Computed values

| formula | space group | theory | result |
|---|---|---|---|
| Hf<sub>7</sub>N<sub>10</sub>Y<sub>2</sub> | C2/m | r²SCAN | ρ<sub>calc</sub> 10.16 g/cm³; energy relative to competing phases 113 meV per atom; atomisation energy per atom 7.14 eV atom⁻¹; DOS at the Fermi level 0.26 per eV per atom |
| BaMgMoO<sub>6</sub>Sr | F-43m | r²SCAN | ρ<sub>calc</sub> 5.72 g/cm³; energy relative to competing phases 10 meV per atom; atomisation energy per atom 5.71 eV atom⁻¹ |
| ordered CsIn<sub>0.5</sub>Al<sub>0.5</sub>F<sub>3</sub> | Fm-3m | r²SCAN | ρ<sub>calc</sub> 4.74 g/cm³; energy relative to competing phases 36 meV per atom; atomisation energy per atom 4.42 eV atom⁻¹ |
| ordered Mg<sub>0.25</sub>Cd<sub>0.75</sub>Te | R3m | r²SCAN | ρ<sub>calc</sub> 5.19 g/cm³; energy relative to competing phases 1 meV per atom; atomisation energy per atom 2.44 eV atom⁻¹ |